Simulation summary

1. trigonal WMoNaK3O8 in #156: MACE-MPA-0 (machine-learned potential) (remark: without LO-TO splitting) top zone-centre optical mode 886 cm-1
2. monoclinic CdPbBaO2Br2 in #8: HSEsol calculated band gap E_g 3.70 eV
3. orthorhombic Sr2GeO4 in #40: r2SCAN+D3(BJ) lowest optical phonon frequency at Γ (imaginary shown as negative) 77.70 cm-1, average high-frequency dielectric constant 3.184, zero-frequency electronic refractive index (directional average) 1.784
4. trigonal Al2Pt2Ir in #164, at 10 gigapascals: r2SCAN relative change in volume ΔV/V_0 -4.332 %
5. tetragonal Zn3PbO4 in #115: WC reciprocal of the direction-averaged inverse hole effective mass 1.521 m₀
6. SrPt2Zn3 in P6/mmm, +2.25% shear strain between [11-20] and [1-100]: PET-MAD-S 1.6 (machine-learned potential) lowest optical phonon frequency at Γ (imaginary shown as negative) 86.70 cm-1
7. hexagonal ZnPtBa in #187: rSCAN density of states within about 0.2 eV of the Fermi energy 0.350 states/eV per atom, Fermi-surface average of v_F 5.779 10⁵ m/s
8. Ta3Rh5 in Cmmm: r2SCAN unit cell dimension a 7.562 Å, b 8.120 Å, cell parameter along the c axis 3.960 Å, volumetric mass density 14.44 g/cm3, average nearest-neighbor distance 2.671 Å, average distance d_avg from Rh to the 12 nearest atoms 2.782 Å